Simulation summary

According to B2GP-PLYP-D3(BJ)//ωB97X-D3(BJ), the gas-phase dissociative electron attachment e⁻ + TiCl3(StBu) → TiCl3⁻ + StBu (remark: not checked against measurements) has a thermochemical onset at 0 K of 1.06 eV. At the B2GP-PLYP-D3(BJ)//ωB97X-D3(BJ) level, electron-attachment-induced O2CH loss from gas-phase TiCl3(O2CH) giving TiCl3⁻ (remark: not checked against measurements) shows a thermochemical onset at 0 K of 2.31 eV. At the ωB97M-V//ωB97X-D3(BJ) level, the gas-phase dissociative ionization e⁻ + Hnacnac → nacnac + H⁺ + 2 e⁻ (parent molecule: N,N'-dimethyl-2,4-pentanediimine (enamine), nacnac: the neutral radical of the N,N'-dimethyl-2,4-pentanediiminato ligand) shows a thermochemical onset at 0 K of 17.32 eV. At the CCSD(T)//ωB97X-D3(BJ) level, the gas-phase ion-pair formation e⁻ + YCl2(OEt) → YCl(OEt)⁺ + Cl⁻ + e⁻ (remark: not checked against measurements) shows a thermochemical onset at 0 K of 7.74 eV. At the r²SCAN-D4//ωB97X-D3(BJ) level, the gas-phase ion-pair formation e⁻ + Zr(OMe)4(NH3) → Zr(OMe)4⁻ + NH3⁺ + e⁻ (remark: not checked against measurements) shows a thermochemical onset at 0 K of 10.82 eV. According to r²SCAN-D4//ωB97X-D3(BJ), the gas-phase ion-pair formation e⁻ + SiH2(NsBu2) → SiH(NsBu2)⁺ + H⁻ + e⁻ (remark: not checked against measurements) has a thermochemical onset at 0 K of 8.89 eV. At the CCSD(T)//ωB97X-D3(BJ) level, the gas-phase dissociative electron attachment e⁻ + ZrMeCl2 → ZrMeCl⁻ + Cl (remark: not checked against measurements) shows a thermochemical onset at 0 K of 4.21 eV. According to ωB97M-V//ωB97X-D3(BJ), the gas-phase dissociative electron attachment e⁻ + InMe(AsH3) → In(AsH3)⁻ + CH3 (remark: not checked against measurements) has a thermochemical onset at 0 K of 2.00 eV. According to r²SCAN-D4//ωB97X-D3(BJ), the gas-phase dissociative ionization e⁻ + Cu(OH)(dmap) → Cu(dmap) + OH⁺ + 2 e⁻ (dmap: 1-dimethylamino-2-propoxo) (remark: not checked against measurements) has a thermochemical onset at 0 K of 16.64 eV. According to PBE0-D3(BJ)//ωB97X-D3(BJ), the gas-phase dissociative ionization e⁻ + Rh(allyl)(CO)3 → Rh(allyl)(CO)2⁺ + CO + 2 e⁻ (remark: not checked against measurements) has a thermochemical onset at 0 K of 8.37 eV. According to B2GP-PLYP-D3(BJ)//ωB97X-D3(BJ), the gas-phase ion-pair formation e⁻ + LaCl3(SMe2) → LaCl3⁻ + Me2S⁺ + e⁻ (remark: not checked against measurements) has a thermochemical onset at 0 K of 8.29 eV. At the r²SCAN-D4//ωB97X-D3(BJ) level, the gas-phase dissociative ionization e⁻ + InMe(SH) → InMe⁺ + SH + 2 e⁻ (remark: not checked against measurements) shows a thermochemical onset at 0 K of 9.24 eV.